Simulation summary

| Formula | Symmetry | Method | Magnetic moment [μB per atom] |
|---|---|---|---|
| monoclinic SnAg<sub>2</sub>SeS<sub>2</sub> | Cc, #9 | HSE06 | 0.00 |
| rhombohedral ZnSnB<sub>2</sub>O<sub>6</sub> | R-3, #148 | HSE06 | 0.00 |
| monoclinic Al<sub>2</sub>ZnSe<sub>2</sub>S<sub>2</sub> | C2, #5 | r2SCAN+rVV10 | 0.00 |
| monoclinic RhMg<sub>3</sub>Y | P2<sub>1</sub>/m, #11 | r2SCAN | 0.00 |
| Ca2TlPb5 | Pbam | r2SCAN+rVV10 | 0.00 |
| Ba2CoO3 | Immm | r2SCAN+rVV10 | 0.00 |
| rhombohedral Sb<sub>4</sub>S<sub>3</sub> | R-3m, #166 | r2SCAN+D4 | 0.00 |
| PdCd6 | Cmcm | r2SCAN | 0.00 |
| Hg2Ge2AsP3 | #5 | r2SCAN+rVV10 | 0.00 |
| Bi2Te | P-3m1 | optB86b-vdW | 0.00 |
| LaWN3 | R3m | r2SCAN+D4 | 0.00 |
| orthorhombic FeMnLiO<sub>4</sub> | Imma, #74 | r2SCAN | 0.29 |